bond scission of adsorbed CH₃C(O)O that gives CH₂C(O)O* and H* on rhodium (111) by harmonic transition-state theory on rev-vdW-DF2 (remark: this method missed its lab check on barriers) => log10 of the forward rate constant in s⁻¹ (200 °C) 3.1, log10 of the forward rate constant in s⁻¹ (300 °C) 4.8, log10 of the forward rate constant in s⁻¹ (400 °C) 5.9, log10 of the backward rate constant in s⁻¹ (300 °C, per site at unit coverages) 8.0
the reaction CH2CH2CHC* → CHCH2CHC* + H* on Ir(211) by harmonic transition-state theory on RPBE//rev-vdW-DF2 => log10 of the forward rate constant in s⁻¹ (200 °C) 10.3, log10 of the forward rate constant in s⁻¹ (300 °C) 10.8, log10 of the forward rate constant in s⁻¹ (400 °C) 11.1, log10 of the backward rate constant in s⁻¹ (300 °C, per site at unit coverages) 7.7
ring C–H scission of adsorbed ethylcyclopentadiene to adsorbed EtCp and H on the (101̄1) face of Ru, EtCpH: 1-ethylcyclopentadiene by harmonic transition-state theory on r2SCAN+rVV10//rev-vdW-DF2 (remark: the same calculation in rev-vdW-DF2 missed its lab check on barriers) => log10 of the forward rate constant in s⁻¹ (200 °C) 10.0, log10 of the forward rate constant in s⁻¹ (300 °C) 10.6, log10 of the forward rate constant in s⁻¹ (400 °C) 11.0, log10 of the backward rate constant in s⁻¹ (300 °C, per site at unit coverages) 3.5, log10 of the reaction probability per collision from the gas (300 °C) 0.0
CH₃CH* → CH₃* + CH* on Si-terminated IrSi(011) (b < a < c) by harmonic transition-state theory on rev-vdW-DF2 (remark: this method missed its lab check on barriers) => log10 of the forward rate constant in s⁻¹ (200 °C) -6.0, log10 of the forward rate constant in s⁻¹ (300 °C) -2.6, log10 of the forward rate constant in s⁻¹ (400 °C) -0.1, log10 of the backward rate constant in s⁻¹ (300 °C, per site at unit coverages) -0.7
the reaction CH3CH(CH3)NH2* → CH3CH(CH3)NH* + H* on Al/Ni-terminated NiAl(110) by harmonic transition-state theory on r2SCAN+rVV10//rev-vdW-DF2 (remark: the same calculation in rev-vdW-DF2 missed its lab check on barriers) => log10 of the forward rate constant in s⁻¹ (200 °C) 3.3, log10 of the forward rate constant in s⁻¹ (300 °C) 5.0, log10 of the forward rate constant in s⁻¹ (400 °C) 6.2, log10 of the backward rate constant in s⁻¹ (300 °C, per site at unit coverages) 4.2, log10 of the reaction probability per collision from the gas (300 °C) -1.5
the reaction Mo(CO)3* → Mo(CO)2* + CO* on Mo(110) by harmonic transition-state theory on r2SCAN+rVV10//rev-vdW-DF2 (remark: the same calculation in rev-vdW-DF2 missed its lab check on barriers) => log10 of the forward rate constant in s⁻¹ (200 °C) 8.4, log10 of the forward rate constant in s⁻¹ (300 °C) 9.3, log10 of the forward rate constant in s⁻¹ (400 °C) 9.9, log10 of the backward rate constant in s⁻¹ (300 °C, per site at unit coverages) 12.2
reaction Ti(CH₃C(CH₃)O)* → Ti* + CH₃C(CH₃)O* on N/Ti-terminated TiN(100) by harmonic transition-state theory on optB88-vdW//rev-vdW-DF2 (remark: the same calculation in rev-vdW-DF2 missed its lab check on barriers) => log10 of the forward rate constant in s⁻¹ (200 °C) -4.6, log10 of the forward rate constant in s⁻¹ (300 °C) -1.4, log10 of the forward rate constant in s⁻¹ (400 °C) 0.9, log10 of the backward rate constant in s⁻¹ (300 °C, per site at unit coverages) 12.6
step in which adsorbed NH₃ and adsorbed F react to give adsorbed NH₂ and adsorbed HF on W(110) by harmonic transition-state theory on rev-vdW-DF2 (remark: this method missed its lab check on barriers; a lower minimum lies just before the saddle) => log10 of the forward rate constant in s⁻¹ (200 °C, per site at unit coverages) 2.0, log10 of the forward rate constant in s⁻¹ (300 °C, per site at unit coverages) 3.7, log10 of the forward rate constant in s⁻¹ (400 °C, per site at unit coverages) 4.9
reaction Cu(dmap)* + O* → Cu(CH3N(CH3)CH2C(CH3)O)* + OH* on Cu(111), dmap: 1-dimethylamino-2-propoxide by harmonic transition-state theory on RPBE//rev-vdW-DF2 => log10 of the forward rate constant in s⁻¹ (200 °C, per site at unit coverages) 4.5, log10 of the forward rate constant in s⁻¹ (300 °C, per site at unit coverages) 6.1, log10 of the forward rate constant in s⁻¹ (400 °C, per site at unit coverages) 7.2, log10 of the backward rate constant in s⁻¹ (300 °C, per site at unit coverages) -1.4
reaction Ni(Cp)* → Ni(cyclo[CCHCHCHCH])* + H* on Ni/Si-terminated NiSi(010) (axes b < a < c) by harmonic transition-state theory on optB88-vdW//rev-vdW-DF2 (remark: the same calculation in rev-vdW-DF2 missed its lab check on barriers) => log10 of the forward rate constant in s⁻¹ (200 °C) -0.1, log10 of the forward rate constant in s⁻¹ (300 °C) 2.3, log10 of the forward rate constant in s⁻¹ (400 °C) 4.0, log10 of the backward rate constant in s⁻¹ (300 °C, per site at unit coverages) 2.3
reaction Al(C2H5)3* → Al(C2H5)2* + C2H5* on Al-terminated θ-CuAl2(001) precovered with 15.7 Al per nm², slab cell with a surface area of 1.46 nm² by harmonic transition-state theory on optB88-vdW//rev-vdW-DF2 (remark: the same calculation in rev-vdW-DF2 missed its lab check on clean surfaces' barriers; the surface itself rearranges; no saddle, as the path falls straight to the products; may be too fast, as any rise to the separated fragments isn't counted) => log10 of the forward rate constant in s⁻¹ (200 °C) 11.7, log10 of the forward rate constant in s⁻¹ (300 °C) 11.9, log10 of the forward rate constant in s⁻¹ (400 °C) 12.0, log10 of the reaction probability per collision from the gas (300 °C) 0.0
the reaction Ni(cyclo[CCHCHCHCH])(Cp)* → Ni(Cp)* + cyclo[CCHCHCHCH]* on Ni(111) by harmonic transition-state theory on optB88-vdW//rev-vdW-DF2 (remark: the same calculation in rev-vdW-DF2 missed its lab check on barriers; no saddle, and the path may rise further) => log10 of the forward rate constant in s⁻¹ (200 °C) 4.1, log10 of the forward rate constant in s⁻¹ (300 °C) 5.6, log10 of the forward rate constant in s⁻¹ (400 °C) 6.6, log10 of the backward rate constant in s⁻¹ (300 °C, per site at unit coverages) 10.9